compound; space group; case; theory; result
Sr3Sc2O5Te; P4/mmm, #123; (102)-oriented surface, a half layer of Sr termination above O; r2SCAN; "filled surface states above valence top 0.52 eV; empty surface states below conduction bottom 0.55 eV; tensile surface stress averaged over directions 1.2 N/m"
melilite-type Y2Be2GeO7; -; (201)-oriented surface, 2 O termination above O; r2SCAN; "filled surface states above valence top 0.47 eV; empty surface states below conduction bottom 0.56 eV; tensile surface stress averaged over directions 1.2 N/m"
Mg4P6ON12; I-43m; (100) surface, ending in half a plane of P over Mg2N4; r2SCAN; "filled surface states above valence top 1.42 eV; empty surface states below conduction bottom 2.16 eV; tensile surface stress averaged over directions 3.7 N/m"
AgAlGeO4; I-4, #82; (100)-oriented surface, a half layer of O termination above O; r2SCAN; "filled surface states above valence top 0.66 eV; tensile surface stress averaged over directions -0.3 N/m"
ScAlN2; Pmc21; (110) surface, ending in ScAlN2 over ScAlN2; r2SCAN; "filled surface states above valence top 0.12 eV; empty surface states below conduction bottom 0.84 eV; tensile surface stress averaged over directions -0.2 N/m"
LiMg2RuH7; P63/mmc; (10-10) surface, ending in Mg2H3 over 4 H; r2SCAN; "filled surface states above valence top 0.13 eV; empty surface states below conduction bottom 0.12 eV; tensile surface stress averaged over directions 0.7 N/m"
Nb12WO33; C2; (10-1) surface, ending in O over half a plane of Nb, half a plane of O, O (out of 3 O), half a plane of Nb, 2 O (out of 3 O), half a plane of O, half a plane of Nb and O; r2SCAN; "filled surface states above valence top 0.72 eV; tensile surface stress averaged over directions 2.3 N/m"
GaRuO4; P21/c, #14; (001)-oriented surface, 2 O termination above GaRu; r2SCAN; "filled surface states above valence top 0.15 eV; tensile surface stress averaged over directions 1.4 N/m"